DFT-PBE predicts that In2GaSb3 (I-4m2) has a minimum optical phonon frequency ω$_{min}$ at the Γ point (imaginary modes negative) of 38.51 1/cm. DFT-PBEsol predicts that GaInCu$_{2}$O$_{4}$ (P2/m, no. 10) has a minimum optical phonon frequency ω$_{min}$ at the Γ point (imaginary modes negative) of 49.05 1/cm. DFT-PBE gives Ba$_{2}$OTe (R$\bar{3}$m, no. 166) (+1.5% (11$\bar{2}$0) biaxial strain, out-of-plane dimension fixed) a minimum optical phonon frequency ω$_{min}$ at the Γ point (imaginary modes negative) of -72.24 1/cm. DFT-r2SCAN gives Be$_{4}$SeS$_{3}$ (P$\bar{4}$3m, no. 215) a minimum optical phonon frequency ω$_{min}$ at the Γ point (imaginary modes negative) of 188.9 1/cm, an ε$_{∞}$ (isotropic average) of 5.107, a directionally averaged long-wavelength refractive index of 2.260 and a n$_{e}$ − n$_{o}$ of 0.000. LAK gives cubic scandium nitride ([001], [110] shear strain component = +2.25%) a minimum optical phonon frequency ω$_{min}$ at the Γ point (imaginary modes negative) of 321.1 1/cm. DFT-r2SCAN gives an atomically thin sheet of CoBrCl a minimum optical phonon frequency ω$_{min}$ at the Γ point (imaginary modes negative) of 84.98 1/cm. MACE-MPA-0 (machine-learned potential) predicts that MnPtAs (P42/mmc) has a minimum optical phonon frequency ω$_{min}$ at the Γ point (imaginary modes negative) of 51.22 1/cm. non-SCC DFTB (tight binding) gives 3C-SiC (F-43m) (-0.5% uniaxial strain along [001]) a minimum optical phonon frequency ω$_{min}$ at the Γ point (imaginary modes negative) of 761.2 1/cm. DFT-PBEsol gives CoRh (P$\bar{6}$m2, no. 187) (+3% (0001) biaxial strain) a minimum optical phonon frequency ω$_{min}$ at the Γ point (imaginary modes negative) of 160.3 1/cm. AM05 gives t-selenium a minimum optical phonon frequency ω$_{min}$ at the Γ point (imaginary modes negative) of 117.2 1/cm. DFT-PBEsol predicts that AuCa$_{2}$As (Fm$\bar{3}$m, no. 225) (+1.5% (110) biaxial strain) has a minimum optical phonon frequency ω$_{min}$ at the Γ point (imaginary modes negative) of 53.84 1/cm. PET-MAD-S 1.6 (machine-learned potential) gives SrMgS2 (R-3m) (+2% uniaxial strain along [11-20], other dimensions held) a minimum optical phonon frequency ω$_{min}$ at the Γ point (imaginary modes negative) of 126.1 1/cm.